DFT results

Nb2Co3Pd (C2, no. 5) | DFT-PBEsol | volume: 13.3 Å³/atom
VSn2S3Se3 (R3) | rVV10 | formation energy: -0.50 eV/atom